[r²SCAN] CoPt2 (I41/amd), (0 0 1) slab, 11.4 Å thick: work function = 5.16 eV
[optB88-vdW] Ta4ZnGaC2 (P-6m2), (11-20) surface, 6.2 Å film: work function = 3.98 eV
[PBEsol] Pd2Sn (P-62m), (10-10) slab, 19.2 Å thick: work function = 4.72 eV
[r²SCAN] Hf2Zn2Ga (Cmmm), (110) surface, 12.0 Å film: work function = 3.78 eV
[r²SCAN] In3Sn (Pm-3m), (1 1 1) slab, 10.8 Å thick: work function = 3.79 eV
[PBEsol] Ni2Cu3Al3 (P-62m), (10-10) surface, 16.8 Å film: work function = 4.66 eV
[PBEsol] La4As2TeS (Imma), (110) surface, 15.3 Å film: work function = 2.94 eV
[PBEsol+SOC] MgY2Se3, (001) film, about 9 Å thick (on the ordered crystal's own axes), with Lu for the outermost Y: work function = 2.50 eV